monoclinic CrMgO$_6$Si$_2$ in #15 was studied in r²SCAN+U, where its formation energy per atom equals -2.83 eV per atom. Nd3CuSnS7 in P63 was studied in r2SCAN meta-GGA, where its formation energy per atom equals -1.69 eV per atom. Within r2SCAN meta-GGA, Y3CrAl3Ge2 in P-62m is found to have a formation energy per atom of -0.69 eV per atom. monoclinic FN$_2$Tl in #8 was studied in r²SCAN+rVV10, where its formation energy per atom equals -0.86 eV per atom. Within r²SCAN+rVV10, triclinic C$_{36}$H$_{26}$Br$_2$N$_2$O$_8$ in #2 is found to have a formation energy per atom of -0.21 eV per atom. Within r²SCAN+rVV10, monoclinic MgSbSn in #11 is found to have a formation energy per atom of -0.18 eV per atom. Within r2SCAN meta-GGA, hexagonal Ni$_6$PSn$_2$ in #189 is found to have a formation energy per atom of -0.25 eV per atom. Within r2SCAN meta-GGA, orthorhombic AgSc$_3$ in #71 is found to have a formation energy per atom of -0.10 eV per atom. tetragonal B$_2$Ni$_2$Zr in #139 was studied in r2SCAN meta-GGA, where its formation energy per atom equals -0.66 eV per atom. Within r2SCAN meta-GGA, monoclinic Co$_3$Ge$_2$Sc in #12 is found to have a formation energy per atom of -0.34 eV per atom. Within r²SCAN+rVV10, trigonal BiCl$_6$MgNa in #163 is found to have a formation energy per atom of -1.77 eV per atom. Within r2SCAN meta-GGA, rhombohedral Fe$_8$YZr$_3$ in #160 is found to have a formation energy per atom of -0.14 eV per atom. orthorhombic CeS$_5$U$_2$ in #33 was studied in r2SCAN meta-GGA, where its formation energy per atom equals -2.08 eV per atom. Mo3Rh3Pt2 in Pmmm was studied in r2SCAN meta-GGA, where its formation energy per atom equals -0.24 eV per atom. triclinic B$_2$H$_{10}$In$_2$N$_2$O$_{18}$P$_4$ in #2 was studied in r2SCAN meta-GGA, where its formation energy per atom equals -1.79 eV per atom. Ba3Pt3Ga in C2/m was studied in r2SCAN meta-GGA, where its formation energy per atom equals -0.84 eV per atom.